First-principles data

1. hydrogen-passivated Si(100)-2×1 surface with one H bonded to each dimer Si atom, reaction Si-H* + BMe3 → Si-BMe2* + CH4 (ligand exchange on a hydrogen-ended surface), 1.18 nm² supercell: HSE06-D3(BJ)//r2SCAN+rVV10 (remark: not checked against measurements) barrier height ΔE‡ referenced to the adsorbed reactant state 0.92 eV, barrier height measured from the separated reactants 0.56 eV, reverse barrier from the adsorbed products 1.00 eV, overall barrier for reaction and desorption, taken as the largest uphill energy difference from any earlier to any later state 0.92 eV
2. amorphous ternary oxide containing gallium and zinc in a mole ratio of 1 to 1, O atom (bonded to 1 Ga and 3 Zn; 3.50 Å from the defect) at an O vacancy (charge +2; the missing O was bonded to 2 Ga and 1 Zn; nearest metals Ga at 2.0 Å, Ga at 2.1 Å, Zn at 2.5 Å, Ga at 3.3 Å and Ga at 3.4 Å): r2SCAN (remark: not checked against measurements; a learned potential made the glass; without the cell's charged background, about 0.2 eV higher per unit of positive charge; with the core hole its sign may differ) O 1s binding energy shift in the initial-state approximation, relative to the O mean in the pristine film 0.94 eV, initial-state O 1s core-level binding energy shift relative to the same atom in the defect-free structure 0.36 eV
3. wurtzite GaN [P63mc], Be on Ga's site next to Fe on Ga's site, charge 0, spin 3, about C1 symmetry, nucleus: Fe with 4 N at 1.96 to 1.98 Å, part of the defect and with the most spin: r2SCAN on HSE06 geometries (remark: transition-metal guests' couplings missed their lab check; a state with opposed spins is lower; not HSE06's ground state; the orbital term is left out, and may be large) A_iso(⁵⁷Fe) -9.05 MHz, anisotropic ⁵⁷Fe hyperfine coupling constant b (A∥ = a + 2b) -0.04 MHz
4. Mn at the Σ13 (431)[-111] symmetric tilt grain boundary in bcc Mo, 1.01 nm² per solute atom: PBEsol (remark: the same calculation in r2SCAN missed its lab check) minimum segregation energy over all sites, relative to a substitutional site in bulk Mo (negative if bound) -0.74 eV